Calculated properties

When the (100) surface of CsRbSe [P4/nmm] (11.5 Å film) is calculated with PW91, the calculated smallest direct gap is 1.889 eV.